Simulation summary

LAK on r²SCAN geometries predicts that a Zn atom (bonded to 4 O at 1.86 to 2.09 Å) in amorphous oxide with a metal composition of In:Ga:Zn = 2:1:1 (pristine, quenched model 6) (remark: such values missed their lab check; a learned potential made the glass) has a zinc-67 quadrupolar coupling C_Q of -36.7 MHz.
r²SCAN+rVV10 gives Ir_6/α-Al2O3(0001) (clean surface) (putative global minimum, unreacted with the surface) (remark: this method missed its lab check; the program warned about an electronic state) a ΔE for detaching one adatom to infinite separation on the surface of 3.68 eV.
ωB97M-V//r²SCAN+rVV10 predicts that the reaction HfBr* + Cl* + HBr(g) → HfBr2* + HCl(g) at a top Hf atom (originally bonded to 4 O and 3 Cl) on Cl-covered monoclinic HfO2(-111), 9.2 Cl atoms/nm² (lateral cell area of 1.31 nm²) (remark: not checked against measurements; includes the strain of a crowded layer; may include a rearrangement of the surface) has a reaction energy of the ligand's uptake of -0.01 eV.
DFT-r2SCAN predicts that the (110) twin boundary in β-Ga2O3 (remark: a lower structure may exist) has a shortest Ga-Ga distance of 2.82 Å, a d_min(Ga-O) of 1.83 Å and a shortest O-O distance of 2.49 Å.
transition-state theory on rev-vdW-DF2//r²SCAN+rVV10 gives the reaction SiH2* → SiH* + H* (decomposition of an adsorbed fragment; the group's H moves to a surface Si atom that is bonded to its site) bridging neighbouring atoms of two dimers in one row (Si and Si) on otherwise clean silicon(001)-2×1 with one germanium atom in the nearest like top site not bonded to the site (2.36 nm² slab cell) (remark: r2SCAN+rVV10 missed its lab check on barriers; the reference surface relaxed to a lower form) a log10(k/s⁻¹) at 400 °C of 8.0, a log10(k/s⁻¹) at 600 °C of 9.2, a log10(k/s⁻¹) at 800 °C of 9.9 and a log10(k/s⁻¹) at 1000 °C of 10.4.
DFT-HSE06 predicts that Ni on Si's site in diamond cubic Si (space group Fd-3m) (charge -1, spin 1/2, about Cs symmetry, nucleus: Si with 4 Si at 2.36 to 2.39 Å, 3.86 Å from the atom with the most spin, mean of 2 alike) (remark: not the lowest state that a search found; the ground state is unsure; the isotropic part lacks core polarization) has a ²⁹Si principal hyperfine coupling constant (smallest in magnitude) of 6.25 MHz, a ²⁹Si A-tensor principal component of second-largest magnitude of 6.36 MHz and a largest-magnitude principal value of the ²⁹Si hyperfine tensor of 9.04 MHz.
DFT-HSE06 gives a vacancy of O in alpha-quartz SiO2 (space group P3221) (net spin 1 μB at charge +1 and 0 μB at charge 0, in a metastable form at charge 0) (remark: one charge is never the lowest (negative U)) a mass-weighted displacement ΔQ between charge states +1 and 0 of 2.33 amu^½ Å and a ΔR_max between charge states +1 and 0 of 0.34 Å.
LAK on r²SCAN geometries predicts that an In atom (bonded to 6 O; 3.04 Å from the defect) at an O vacancy holding two H (charge 0; as two H on metals; the missing O was bonded to 1 In and 2 Zn; nearest metals Zn at 2.2 Å, In at 2.2 Å, Zn at 2.4 Å, In at 2.9 Å and Zn at 3.2 Å) in amorphous oxide with a metal composition of In:Ga:Zn = 2:1:3 (remark: such values missed their lab check, which had only other elements; a learned potential made the glass) has a ¹¹⁵In NQCC (C_Q) of -246 MHz.
r²SCAN on r²SCAN+rVV10 geometries gives the reaction Ge-S + HF → Ge-F + H-S of one molecule with one Ge-S bond in amorphous GeS2 (at one 2.26 Å bond picked as typical, with the attacked Ge bonded to 4 S, and the leaving S to 2 Ge at an angle of 82° to the bond) (remark: the same calculation in r2SCAN+rVV10 missed its lab check on reaction energies; a learned potential made the glass) an overall reaction energy from the free gas molecule and guest-free glass to the product (negative if downhill) of -0.03 eV.
r²SCAN+rVV10 predicts that a free-standing (011) film of 3 cation layers cut from non-polar orthorhombic (Pbcn) ZrO2 (indexed on a 5.0 × 5.6 × 5.2 Å cell, bare) (remark: not checked against measurements) has a parent bulk phase energy with the monoclinic (P21/c) bulk set to zero of 142.5 meV per cation.
rev-vdW-DF2 gives O-substituted NbSi2(10-12) (Si-terminated, one Si → O, site depth 1.9 Å) (optimized geometry has O off its nominal site) (remark: metastable, as a structure with a displaced host atom lies lower) an O z-coordinate relative to the top atoms of the clean slab (positive towards vacuum) of -0.20 Å, an O displacement from the ideal lattice site of 1.92 Å, a shortest O–Si distance of 1.77 Å, a shortest O–Nb distance of 2.00 Å, a Bader charge of the oxygen atom of -1.38 e and a maximum relaxation distance of any host atom of 0.32 Å.
DFT-r2SCAN predicts that an In atom (bonded to 5 O and 1 H; to 6 O without the defect; 1.97 Å from the defect) at an O vacancy holding two H (charge 0; as two H on metals; the missing O was bonded to 1 In and 2 Ga; nearest metals Ga at 1.8 Å, In at 2.1 Å, Ga at 2.9 Å, Ga at 3.0 Å and Ga at 3.3 Å) in In-Ga-O in the amorphous phase (In:Ga at. ratio 1:1) (remark: such values missed their lab check, which had only other elements; a learned potential made the glass; includes a lasting rearrangement of the glass; the sign means little, as η is near 1) has a ¹¹⁵In NQCC (C_Q) of -206 MHz and a η_Q of 0.98.